Crystal	Case	Functional	Remark	Result
thermal ALD of NiSi on Ni/Si-terminated NiSi(111) from NiCp2, then Si2H6	doses: 10 Pa for 2 s then 100 Pa for 10 s, with 5 s purges	a mean-field microkinetic model on optB88-vdW//rev-vdW-DF2 (worse than guessing on published processes)	this model missed its lab check; the model has no sink for the precursor's carbon, so any that stays limits growth; no growth of NiSi; that may be false, as this functional puts deposition too far uphill	net Ni growth per cycle (100 °C) 0.00 atoms/nm²; net Si growth per cycle (100 °C) 0.00 atoms/nm²
Ni thermal ALD on the Ni(111) surface with alternating Ni(dmap)2 and H<sub>2</sub>O<sub>2</sub> pulses, Ni(dmap)2 first	doses: 10 Pa for 2 s then 100 Pa for 10 s, with 5 s purges, dmap: 1-dimethylamino-2-propoxide	a mean-field microkinetic model on optB88-vdW//rev-vdW-DF2 (worse than guessing on published processes)	this model missed its lab check; the model has no sink for the precursor's carbon, so any that stays limits growth; no growth of Ni, with solid NiO favoured; that may be false, as this functional puts deposition too far uphill; the precursor alone deposits more if its residues can form a compound	net Ni growth per cycle (200 °C) 0.00 atoms/nm²